Within r2SCAN+rVV10, WSSe on MoSe2 (bilayer, AbA CbC, Se-W-S bottom to top) (sites labeled bottom to top, uppercase for anions and lowercase for cations, strained to the same lattice parameter) (remark: not checked against measurements) is found to have a total energy relative to the AbA BaB configuration of 23.17 meV per unit cell, a perpendicular distance between facing atomic planes of neighbouring layers of 3.394 Å, a potential step (top vacuum minus bottom vacuum) of -667.4 mV, a wavenumber of the rigid-layer shear mode of 10.6 cm-1, a rigid-layer LBM frequency of 25.5 cm-1 and an electron transfer between the layers (positive when the upper layer gains electrons) of -1.09 ×10¹² cm⁻². a bilayer of MoSSe (S-Mo-Se from the bottom) in AbA AcA stacking (site letters run upward through the stack, cations lowercase and anions uppercase) was studied in rev-vdW-DF2 (remark: not checked against measurements; sensitive to the choice of valence shells), where its total energy relative to the AbA BaB configuration equals 72.50 meV per unit cell and its perpendicular distance between facing atomic planes of neighbouring layers equals 3.667 Å. Within r2SCAN+rVV10, a bilayer of H-MoSTe (Te-Mo-S from the bottom) on WSe2 with its upper layer shifted 5/6 of the cell's long diagonal from AbA AcA stacking (sites lettered from the bottom, anions in capitals, strained to a common lattice, AbA BaB is at 1/3) (remark: not checked against measurements) is found to have a total energy relative to the AbA BaB configuration of 54.12 meV per unit cell, a perpendicular distance between facing atomic planes of neighbouring layers of 3.837 Å and a potential step (top vacuum minus bottom vacuum) of -1461.4 mV.